Computed values

crystal	space group	theory	result
Pa2CCl2	R-3m, No. 166	r2SCAN+rVV10	energy of exfoliation 18.1 meV Å⁻²; E_exf per atom 41 meV per atom; density of states D(EF) of the free-standing layer 0.41 per eV per atom; monolayer WF 4.23 eV; layer thickness between outermost atomic planes 6.57 angstrom
CoPtTe4 (cobalt platinum telluride)	P2/m, No. 10	r2SCAN+rVV10	energy of exfoliation 37.3 meV Å⁻²; E_exf per atom 165 meV per atom; density of states D(EF) of the free-standing layer 0.31 per eV per atom; monolayer WF 5.10 eV; layer thickness between outermost atomic planes 2.94 angstrom
Ba2SrGe	Cmcm	r2SCAN+rVV10	energy of exfoliation 49.8 meV Å⁻²; E_exf per atom 301 meV per atom; density of states D(EF) of the free-standing layer 0.98 per eV per atom; monolayer WF 2.67 eV; net moment μ_net of the free-standing layer 0.57 μB per formula unit
Co(OH)2	C2/m	r2SCAN+U+rVV10	energy of exfoliation 40.6 meV Å⁻²; E_exf per atom 71 meV per atom; monolayer ionization energy 3.25 eV; 1L electron affinity 1.04 eV; net moment μ_net of the free-standing layer 3 μB per formula unit
YTeI	Pmmn, No. 59	r2SCAN+rVV10	energy of exfoliation 13.5 meV Å⁻²; E_exf per atom 60 meV per atom; monolayer ionization energy 5.89 eV
Sn2Se3S	Pm	r2SCAN+rVV10	energy of exfoliation 16.7 meV Å⁻²; E_exf per atom 69 meV per atom; vacuum level shift ΔE_vac across the layer 0.13 eV
ZrSnSe4 (zirconium tin selenide)	Imm2, No. 44	r2SCAN+rVV10	energy of exfoliation 18.7 meV Å⁻²; E_exf per atom 66 meV per atom; exfoliation energy from a more stable stacking 23.0 meV Å⁻²; vacuum level shift ΔE_vac across the layer 0.53 eV
TaNi2Te3 (tantalum nickel telluride)	P21/m, No. 11	r2SCAN+rVV10	energy of exfoliation 22.8 meV Å⁻²; E_exf per atom 75 meV per atom; density of states D(EF) of the free-standing layer 0.32 per eV per atom; monolayer WF 4.66 eV; layer thickness between outermost atomic planes 3.88 angstrom
Ba4RhO (barium rhodium oxide)	P2/m, No. 10	r2SCAN+rVV10	energy of exfoliation 42.5 meV Å⁻²; E_exf per atom 218 meV per atom; exfoliation energy from a more stable stacking 43.6 meV Å⁻²; density of states D(EF) of the free-standing layer 0.75 per eV per atom; monolayer WF 2.89 eV
intermetallic Ca2IrGa	R3m, No. 160	r2SCAN+rVV10	energy of exfoliation 41.3 meV Å⁻²; E_exf per atom 161 meV per atom; monolayer WF 2.87 eV; layer thickness between outermost atomic planes 3.58 angstrom; relaxation strain of the exfoliated layer 0.9 %
C16H20CoMo6N6O22	P-1, No. 2	r2SCAN+rVV10	energy of exfoliation 38.8 meV Å⁻²; E_exf per atom 42 meV per atom; monolayer ionization energy 3.80 eV; 1L electron affinity 2.57 eV
La2SnBr8 (lanthanum tin bromide)	C2/m, No. 12	r2SCAN+rVV10	energy of exfoliation 11.9 meV Å⁻²; E_exf per atom 61 meV per atom; monolayer ionization energy 6.47 eV
Ag3NiBr8	C2/m	r2SCAN+U+rVV10	energy of exfoliation 15.5 meV Å⁻²; E_exf per atom 68 meV per atom; density of states D(EF) of the free-standing layer 0.45 per eV per atom; monolayer WF 6.56 eV; net moment μ_net of the free-standing layer 3.97 μB per formula unit
HfTiS4 (hafnium titanium sulfide)	C2/m, No. 12	r2SCAN+rVV10	energy of exfoliation 19.5 meV Å⁻²; E_exf per atom 70 meV per atom; monolayer ionization energy 6.41 eV; 1L electron affinity 5.70 eV
AgCrBr4	P2/m	r2SCAN+U+rVV10	energy of exfoliation 14.2 meV Å⁻²; E_exf per atom 62 meV per atom; exfoliation energy from a more stable stacking 14.7 meV Å⁻²; monolayer ionization energy 5.96 eV
GeIrSe4	C2/m, No. 12	r2SCAN+rVV10	energy of exfoliation 25.3 meV Å⁻²; E_exf per atom 98 meV per atom; exfoliation energy from a more stable stacking 31.8 meV Å⁻²; density of states D(EF) of the free-standing layer 0.76 per eV per atom; monolayer WF 5.90 eV
FeO(OH) (iron oxyhydroxide)	Cmc21, No. 36	r2SCAN+U+rVV10	energy of exfoliation 58.7 meV Å⁻²; E_exf per atom 87 meV per atom; monolayer ionization energy 5.76 eV; 1L electron affinity 3.37 eV
intermetallic SrAu2Bi4	Cmmm, No. 65	r2SCAN+rVV10	energy of exfoliation 36.0 meV Å⁻²; E_exf per atom 110 meV per atom; density of states D(EF) of the free-standing layer 0.35 per eV per atom; monolayer WF 4.41 eV; layer thickness between outermost atomic planes 6.42 angstrom
YAlS3 (yttrium aluminum sulfide)	Ama2, No. 40	r2SCAN+rVV10	energy of exfoliation 10.2 meV Å⁻²; E_exf per atom 25 meV per atom; exfoliation energy from a more stable stacking 14.4 meV Å⁻²; monolayer ionization energy 7.31 eV; 1L electron affinity 4.39 eV
Hf2ZrSe6 (hafnium zirconium selenide)	C2/m, No. 12	r2SCAN+rVV10	energy of exfoliation 16.6 meV Å⁻²; E_exf per atom 68 meV per atom; exfoliation energy from a more stable stacking 18.8 meV Å⁻²
Cu2TaSe4 (copper tantalum selenide)	P-42m, No. 111	r2SCAN+rVV10	energy of exfoliation 19.0 meV Å⁻²; E_exf per atom 88 meV per atom; density of states D(EF) of the free-standing layer 0.47 per eV per atom; monolayer WF 5.75 eV
C12H12Cu2N8	P21/c, No. 14	r2SCAN+rVV10	energy of exfoliation 14.4 meV Å⁻²; E_exf per atom 50 meV per atom; monolayer ionization energy 4.48 eV; 1L electron affinity 2.64 eV; layer thickness between outermost atomic planes 6.49 angstrom
Cr2ZrO8	P-3m1	r2SCAN+rVV10	energy of exfoliation 24.1 meV Å⁻²; E_exf per atom 62 meV per atom; monolayer ionization energy 8.93 eV; 1L electron affinity 6.45 eV
NiCo2Se6 (nickel cobalt selenide)	C2/m, No. 12	r2SCAN+rVV10	energy of exfoliation 26.5 meV Å⁻²; E_exf per atom 96 meV per atom; interlayer binding energy without relaxation of the isolated layer 40.9 meV Å⁻²; exfoliation energy from a more stable stacking 33.5 meV Å⁻²; density of states D(EF) of the free-standing layer 0.44 per eV per atom
InNaGe2Cl8	P-1, No. 2	r2SCAN+rVV10	energy of exfoliation 16.0 meV Å⁻²; E_exf per atom 62 meV per atom; interlayer binding energy without relaxation of the isolated layer 19.9 meV Å⁻²; monolayer ionization energy 6.92 eV
SrRhB	P4/nmm	r2SCAN+rVV10	energy of exfoliation 61.6 meV Å⁻²; E_exf per atom 154 meV per atom; density of states D(EF) of the free-standing layer 0.42 per eV per atom; monolayer WF 3.17 eV; layer thickness between outermost atomic planes 4.98 angstrom
intermetallic PdBi2	I4/mmm, No. 139	r2SCAN+rVV10	energy of exfoliation 39.4 meV Å⁻²; E_exf per atom 149 meV per atom; density of states D(EF) of the free-standing layer 0.33 per eV per atom; monolayer WF 3.65 eV; layer thickness between outermost atomic planes 3.67 angstrom
HfHSBr	R3m, No. 160	r2SCAN+rVV10	energy of exfoliation 22.6 meV Å⁻²; E_exf per atom 60 meV per atom; exfoliation energy from a more stable stacking 23.1 meV Å⁻²; vacuum level shift ΔE_vac across the layer 1.65 eV
intermetallic BaSrNiCu	R3m, No. 160	r2SCAN+rVV10	energy of exfoliation 42.3 meV Å⁻²; E_exf per atom 164 meV per atom; density of states D(EF) of the free-standing layer 0.83 per eV per atom; vacuum level shift ΔE_vac across the layer 0.07 eV; net moment μ_net of the free-standing layer 0.53 μB per formula unit
NiCrSe4 (nickel chromium selenide)	P2/m, No. 10	r2SCAN+rVV10	energy of exfoliation 27.2 meV Å⁻²; E_exf per atom 99 meV per atom; interlayer binding energy without relaxation of the isolated layer 37.2 meV Å⁻²; density of states D(EF) of the free-standing layer 0.28 per eV per atom; monolayer WF 5.76 eV
ZrHfN2I2	Pmm2, No. 25	r2SCAN+rVV10	energy of exfoliation 15.8 meV Å⁻²; E_exf per atom 40 meV per atom; vacuum level shift ΔE_vac across the layer 0.07 eV; layer thickness between outermost atomic planes 6.28 angstrom
Bi2Ge2Te5	P-3m1, No. 164	r2SCAN+rVV10	energy of exfoliation 19.2 meV Å⁻²; E_exf per atom 34 meV per atom; monolayer ionization energy 5.18 eV